Mg₄ScSr in No. 216, +1.6% uniaxial deformation along [110] / BEEF-vdW / average volume per atom 27.3 Å^3/atom
Au2AgAl in R-3m / MACE-MPA-0 (machine-learned potential) / average volume per atom 17.7 Å^3/atom